DFT results

crystal & case & functional & remark & log10 of the desorption rate constant in s⁻¹ (200 °C) & log10 of the desorption rate constant in s⁻¹ (300 °C) & log10 of the desorption rate constant in s⁻¹ (400 °C) \\
\hline
Al(EtCp)Cl2 adsorbed on Al/Ir-terminated IrAl(110) & - & detailed balance with unit sticking on r2SCAN+rVV10//rev-vdW-DF2 & the same calculation in rev-vdW-DF2 missed its lab check on binding energies & -18.7 & -12.0 & -7.4 \\
SiHI3 adsorbed on Si-terminated Mo3Si(110) & - & detailed balance with unit sticking on rev-vdW-DF2 & this method missed its lab check on binding energies & -6.5 & -2.4 & 0.4 \\
BH$_{2}$Cl adsorbed on the Mo(110) surface & - & detailed balance with unit sticking on optB88-vdW//rev-vdW-DF2 & the same calculation in rev-vdW-DF2 missed its lab check on binding energies & -10.0 & -5.3 & -2.0 \\
CH$_{3}$OH adsorbed on the Co/Si termination of CoSi(100) & - & detailed balance with unit sticking on optB88-vdW//rev-vdW-DF2 & the same calculation in rev-vdW-DF2 missed its lab check on binding energies & 7.9 & 9.3 & 10.2 \\
adsorbed acacH on Ru(10-15) & Hacac: acetylacetone (enol) & detailed balance with unit sticking on rev-vdW-DF2 & this method missed its lab check on binding energies & -6.4 & -2.1 & 0.9 \\
BF3 adsorbed on Rh(211) & - & detailed balance with unit sticking on optB88-vdW//rev-vdW-DF2 & the same calculation in rev-vdW-DF2 missed its lab check on binding energies & 11.6 & 12.0 & 12.2 \\
adsorbed MoO$_{2}$Cl$_{2}$ on Si-terminated tetragonal MoSi$_{2}$(112) & - & detailed balance with unit sticking on rev-vdW-DF2 & this method missed its lab check on binding energies; some starts fell apart, so it may be short-lived & -12.6 & -7.3 & -3.5 \\
AlF$_{2}$I adsorbed on the Al/Rh termination of RhAl(110) & - & detailed balance with unit sticking on rev-vdW-DF2 & this method missed its lab check on binding energies; a pose with a barely broken bond is lower; some starts fell apart, so it may be short-lived & -3.2 & 0.4 & 2.9 \\
SiClF3 adsorbed on Ni/Si-terminated NiSi(010) (axes b < a < c) & - & detailed balance with unit sticking on r2SCAN+rVV10//rev-vdW-DF2 & the same calculation in rev-vdW-DF2 missed its lab check on binding energies & 12.8 & 13.1 & 13.4 \\
SiH3F adsorbed on Ir(211) & - & detailed balance with unit sticking on optB88-vdW//rev-vdW-DF2 & the same calculation in rev-vdW-DF2 missed its lab check on binding energies; some starts fell apart, so it may be short-lived & 11.0 & 11.6 & 11.9 \\
O$_{2}$ adsorbed on the Co/Si termination of CoSi$_{2}$(110) & - & detailed balance with unit sticking on rev-vdW-DF2 & this method missed its lab check on binding energies & -15.9 & -10.3 & -6.4 \\
cyclic adsorbate cyclo[CHCHCHCHCHCHCHCH] on a Cu(111) slab & - & detailed balance with unit sticking on r2SCAN+rVV10//rev-vdW-DF2 & the same calculation in rev-vdW-DF2 missed its lab check on binding energies & -8.9 & -4.3 & -1.1 \\
HF adsorbed on Si-terminated MnP-type RhSi(011) (axes b < a < c) & - & detailed balance with unit sticking on r2SCAN+rVV10//rev-vdW-DF2 & the same calculation in rev-vdW-DF2 missed its lab check on binding energies & 10.4 & 11.0 & 11.3 \\
Co(CO)$_{3}$(NO) adsorbed on the Al/Co termination of CoAl(110) & - & detailed balance with unit sticking on optB88-vdW//rev-vdW-DF2 & the same calculation in rev-vdW-DF2 missed its lab check on binding energies; some starts fell apart, so it may be short-lived & -11.9 & -6.6 & -3.0 \\
AlHI$_{2}$ adsorbate on Al$_{3}$Ta(110), Al-terminated & - & detailed balance with unit sticking on rev-vdW-DF2 & this method missed its lab check on binding energies & -8.6 & -4.1 & -0.9 \\
CF$_{4}$ adsorbed on the W(110) surface & - & detailed balance with unit sticking on r2SCAN+rVV10//rev-vdW-DF2 & the same calculation in rev-vdW-DF2 missed its lab check on binding energies & 12.8 & 13.0 & 13.1 \\
HMe-amd adsorbed on Si-terminated NiSi2(111) & HMe-amd: N,N'-dimethylacetamidine & detailed balance with unit sticking on r2SCAN+rVV10//rev-vdW-DF2 & the same calculation in rev-vdW-DF2 missed its lab check on binding energies & 1.6 & 4.4 & 6.4 \\
SiH3CH3 adsorbed on Si-terminated tetragonal WSi2(112) & - & detailed balance with unit sticking on rev-vdW-DF2 & this method missed its lab check on binding energies & 11.8 & 12.2 & 12.4 \\
O$_{2}$ adsorbed on Si-terminated IrSi(011) (axes b < a < c) & - & detailed balance with unit sticking on rev-vdW-DF2 & this method missed its lab check on binding energies; some starts fell apart, so it may be short-lived & -6.8 & -2.8 & 0.0 \\
PtF$_{3}$ adsorbed on Si-terminated PtSi(011) (axes b < a < c) & - & detailed balance with unit sticking on optB88-vdW//rev-vdW-DF2 & the same calculation in rev-vdW-DF2 missed its lab check on binding energies; some starts fell apart, so it may be short-lived & -38.1 & -28.4 & -21.6 \\
surface-bound SiH$_{3}$Cl on silicon-terminated C54-TiSi$_{2}$(111) & - & detailed balance with unit sticking on r2SCAN+rVV10//rev-vdW-DF2 & the same calculation in rev-vdW-DF2 missed its lab check on binding energies; a pose with a barely broken bond is lower; some starts fell apart, so it may be short-lived & 12.3 & 12.7 & 12.9 \\
HCHO adsorbed on Si-terminated HfSi(210) (axes b < c < a) & - & detailed balance with unit sticking on RPBE//rev-vdW-DF2 & the same calculation in rev-vdW-DF2 missed its lab check on binding energies & 5.1 & 7.2 & 8.6 \\
C2H4 adsorbed on Ni(111) & - & detailed balance with unit sticking on r2SCAN+rVV10//rev-vdW-DF2 & the same calculation in rev-vdW-DF2 missed its lab check on binding energies & 3.0 & 5.3 & 6.9 \\
AlCpI2 adsorbed on Al-terminated γ-TiAl(110) & - & detailed balance with unit sticking on r2SCAN+rVV10//rev-vdW-DF2 & the same calculation in rev-vdW-DF2 missed its lab check on binding energies; some starts fell apart, so it may be short-lived; the slab's lower magnetic state isn't used & -2.0 & 1.3 & 3.7 \\